| Formula | Symmetry | Theory | Result |
|---|---|---|---|
| CaAuP | P63/mmc | DFT-r2SCAN | mean absorption of a small sphere in water from 400 to 700 nm 11.8 μm² per μm³ |
| LiAlTe$_{2}$ | I$\bar{4}$2d | HSEsol | volume 29 Å³ per atom |